Computed values

Formula, Symmetry, System, Functional, Formation energy for E_F in the middle of the band gap [eV]
4H-tin disulfide, "P6_3mc, no. 186", "Ga-for-Sn substitution, at the allowed chemical potentials that minimize its formation energy", r²SCAN+rVV10 with HSE06 band edges, 1.15